Calculated properties

Q: What does PBEsol+D3(BJ) give for a Bi-for-Te substitution ($\mathrm{Bi_{Te}}$) (site 4 of 4) in trigonal Cd$_{5}$HgS$_{2}$Te$_{4}$ (P3m1) (1 out of 12) (remark: doubtful: the moment doesn't fit the electron count, so bands are partly filled on this k-mesh)?
A: The net spin magnetic moment per cell is 0.555 Bohr magnetons and the maximum local spin moment is 0.184 Bohr magnetons.

Q: What does OFR2 give for Cd substituting for Hg in HgCrF6 (R-3) (1 in 4)?
A: The net spin magnetic moment per cell is 8 Bohr magnetons and the maximum local spin moment is 2.004 Bohr magnetons.